1. CaPd2Sn in R-3m, +3% uniaxial strain along [1-100]: LDA (VWN) calculated bandgap energy 0.00 eV
2. GaCuRhCa₂ in Imm2, at 1.5 GPa: hybrid DFT (HSE06) N(E) within ~0.2 eV of E_F 0.368 states/eV per atom
3. Sn₂VSe₄Te₂ in C2/m: hybrid DFT (HSE06) (remark: not the ground state) total magnetic moment per atom 0.22 μB/atom
4. Ga₂NiRhLa in I-4m2: DFT (r2SCAN) ρλ figure of merit for c-axis transport 8.500 10⁻¹⁶ Ω m²
5. IrCu3 in Pmmm: AM05 (remark: without LO-TO splitting) top zone-centre optical mode 242 cm-1
6. Al₂Te₂ClBr in Cm: rVV10 bulk modulus B_0 16 GPa
7. Cs2O8IBr in I-4m2, +1% biaxial strain in the (001) plane: DFT (PBEsol) lowest optical phonon frequency at Γ (imaginary shown as negative) -38.06 cm-1, ε_∞ (isotropic average) 2.583, isotropically averaged refractive index n(λ → ∞) 1.607, Δn (n_e − n_o) -0.007
8. MgPb₄S₃Se₂ in I4mm, on the lattice of Pb4CdS3Se2: hybrid DFT (HSE06) calculated E_g^dir 1.257 eV
9. HfO2 in C2/m: DFT (r2SCAN) cell parameter a 6.068 angstrom, b-axis lattice constant 8.866 angstrom, lattice parameter c 5.678 angstrom, D_calc 8.033 g/cc, average nearest-neighbor distance 2.048 angstrom, lattice angle β of the conventional cell 121.3 °; vs experiment: HfO2 (tetragonal, P42/nmc): density = 10.01 g/cm³ (theoretical density)
10. AuAg₃CsRbAs₂ in Cm: hybrid DFT (HSE06) (remark: without LO-TO splitting) top zone-centre optical mode 289 cm-1
11. ThCr2Si2-type Ni₂LaAs₂, +1.5% biaxial strain in the (001) plane: PET-MAD-S 1.6 (machine-learned potential) (remark: without LO-TO splitting) top zone-centre optical mode 225 cm-1
12. Zn₃CdGe₂O₈ in R-3m: DFT (PBEsol) mean atomic volume 10.9 Å³/atom
13. ScAl3N4 in P3m1: DFT-LDA calculated bandgap energy 2.88 eV
14. In₂TiLa₅N₂ in I4/mmm: DFT (r2SCAN) (remark: doubtful: the average over energy may be far from the value at the Fermi level itself, and can even change the other way) N(E) within ~0.2 eV of E_F 0.570 states/eV per atom
15. Zn₂SeCl₂ in P-3m1: r2SCAN+D3(BJ) lowest optical phonon frequency at Γ (imaginary shown as negative) 67.56 cm-1
16. Ga₂In in I4/mmm, on the lattice of InSn2: r2SCAN+SOC (remark: doubtful) N(E) within ~0.2 eV of E_F 0.543 states/eV per atom, ⟨v_F⟩ 8.896 10⁵ m/s